First-principles data

compound & case & theory & remark & result \\
\hline
amorphous phase of InGaZnO$_{4}$ (270 K/ps quench) & O atom (bonded to 2 In and 1 Zn; 2.50 Å from the defect) at an O vacancy holding one H (charge +1; as H on metal; the missing O was bonded to 2 In and 2 Ga; nearest metals Ga at 1.9 Å, In at 2.2 Å, Ga at 2.6 Å, In at 2.8 Å and In at 3.5 Å) & LAK on r2SCAN geometries & such values missed their lab check; a learned potential made the glass & quadrupole coupling C_Q of ¹⁷O 4.09 MHz \\
a-InGaZnO (In:Ga:Zn = 1:3:6) & O atom (bonded to 1 In, 1 Ga and 1 Zn; 3.11 Å from the defect) at an O vacancy holding one H (charge -1; as H on metal; the missing O was bonded to 1 In and 2 Zn; nearest metals Zn at 1.8 Å, In at 2.1 Å, Zn at 2.8 Å, Zn at 2.8 Å and Zn at 3.0 Å) & LAK on r2SCAN geometries & such values missed their lab check; a learned potential made the glass; it may ionize in a larger cell; metals trap two of the electrons, and in HSE06 such forms are almost never as stable as charge +1 & quadrupole coupling C_Q of ¹⁷O 4.91 MHz \\
a-InGaZnO (In:Ga:Zn = 1:3:2) & O atom (bonded to 1 In, 2 Ga and 1 Zn; 2.60 Å from the defect) at an O vacancy (charge +2; the missing O was bonded to 1 In, 1 Ga and 1 Zn; nearest metals Zn at 1.7 Å, Ga at 2.0 Å, In at 2.3 Å, Ga at 2.6 Å and Ga at 2.8 Å) & LAK on r2SCAN geometries & such values missed their lab check; a learned potential made the glass & quadrupole coupling C_Q of ¹⁷O 4.72 MHz \\
a-InGaZnO (In:Ga:Zn = 2:2:1) & O atom (bonded to 2 In and 1 Zn at 1.98 to 2.06 Å), defect-free, quenched sample 2 & HSE06 on r2SCAN geometries & such values missed their lab check; a learned potential made the glass & quadrupole coupling C_Q of ¹⁷O 5.48 MHz \\
amorphous In-Ga oxide (In:Ga = 3:1) & O atom (bonded to 1 In and 2 Ga; 3.20 Å from the defect) at an O vacancy (charge 0; the missing O was bonded to 2 In and 1 Ga; nearest metals Ga at 1.6 Å, In at 2.0 Å, In at 2.6 Å, In at 2.9 Å and In at 3.7 Å) & HSE06 on r2SCAN geometries & such values missed their lab check; a learned potential made the glass & quadrupole coupling C_Q of ¹⁷O 4.16 MHz \\
a-InGaZnO (In:Ga:Zn = 5:1:3) & O atom (bonded to 1 Ga and 2 Zn; 2.65 Å from the defect) at an O vacancy holding one H (charge -1; as H on metal; the missing O was bonded to 1 Ga and 2 Zn; nearest metals Zn at 2.0 Å, Zn at 2.0 Å, Ga at 2.1 Å, In at 2.6 Å and Ga at 3.3 Å) & LAK on r2SCAN geometries & such values missed their lab check; a learned potential made the glass; metals trap two of the electrons, and in HSE06 such forms are almost never as stable as charge +1 & quadrupole coupling C_Q of ¹⁷O 4.10 MHz \\
a-InGaZnO (In:Ga:Zn = 10:1:1) & O atom (neighbours In at 2.13 Å (which has 5 O), In at 2.16 Å (5 O), In at 2.28 Å (6 O), In at 2.42 Å (5 O); 2.72 Å from the defect) at an O vacancy (charge 0; the missing O was bonded to 4 In; nearest metals In at 1.9 Å, In at 2.1 Å, In at 2.3 Å, In at 2.3 Å and In at 3.4 Å) & HSE06 on r2SCAN geometries & such values missed their lab check; a learned potential made the glass & quadrupole coupling C_Q of ¹⁷O 1.90 MHz; field-gradient asymmetry η 0.79 \\
amorphous In-Zn-O with In:Zn = 1:3 & O atom (bonded to 1 In and 3 Zn; 3.65 Å from the defect) at interstitial H (charge -1; as a hydroxyl; nearest metals Zn at 2.3 Å, Zn at 2.3 Å, Zn at 2.4 Å, Zn at 2.5 Å and Zn at 2.7 Å) & LAK on r2SCAN geometries & such values missed their lab check; a learned potential made the glass; it may ionize in a larger cell; metals trap two of the electrons, and in HSE06 such forms are almost never as stable as charge +1; includes a lasting rearrangement of the glass; the sign means little, as η is near 1 & quadrupole coupling C_Q of ¹⁷O 1.55 MHz \\